Fe2PtNi (P4mm), uniaxially strained by +3% along [001]
functional: DFT-PBEsol
mean lateral strain ε_lat: -0.920 %

Bi2FeAlO6 (R3), uniaxially strained by -1.5% along [0001]
functional: DFT-PBEsol
remark: not the ground state
mean lateral strain ε_lat: 0.239 %

BaSr2O3 (P-3m1), -3% uniaxial strain along [0001]
functional: DFT-PBEsol
mean lateral strain ε_lat: 0.890 %

Nb2O5 (Pmmn), uniaxially strained by +1% along [001]
functional: DFT-PBEsol
mean lateral strain ε_lat: -0.166 %

MnPtGa (P63/mmc), uniaxially strained by -0.5% along [1-100]
functional: DFT-PBEsol
mean lateral strain ε_lat: 0.188 %

ilmenite-type AgBiO3, uniaxially strained by +1.2% along [0001]
functional: DFT-r2SCAN
mean lateral strain ε_lat: -0.275 %

AuCu2I3 (P3m1), uniaxially strained by -1.2% along [11-20]
functional: DFT-PBEsol
mean lateral strain ε_lat: 0.440 %

h-BN, uniaxially strained by -1.2% along [11-20]
functional: rev-vdW-DF2
mean lateral strain ε_lat: 0.087 %

Mg2ZnO3 (P-3m1), uniaxially strained by -3% along [0001]
functional: DFT-PBEsol
mean lateral strain ε_lat: 0.691 %

Na2AgSn (P63/mmc), uniaxially strained by +1.5% along [0001]
functional: DFT-PBE
mean lateral strain ε_lat: -0.174 %

Cs3CuF5 (P4/mbm), uniaxially strained by +1.5% along [110]
functional: DFT-r2SCAN
mean lateral strain ε_lat: -0.355 %

YbReMnSb2 (P3m1), uniaxially strained by +1.5% along [0001]
functional: DFT-PBE
mean lateral strain ε_lat: -0.604 %

Sc2InAl2N5 (R-3m), uniaxially strained by -1% along [0001]
functional: DFT-PBEsol
mean lateral strain ε_lat: 0.180 %

BaCdBiF (P4/nmm), uniaxially strained by +1% along [001]
functional: DFT-PBE
mean lateral strain ε_lat: -0.262 %

Li2FeCuO4 (I-4m2), uniaxially strained by -1.5% along [001]
functional: DFT-PBEsol
mean lateral strain ε_lat: 0.485 %

TaNbN (P3m1), uniaxially strained by -1% along [0001]
functional: DFT-PBEsol
mean lateral strain ε_lat: 0.340 %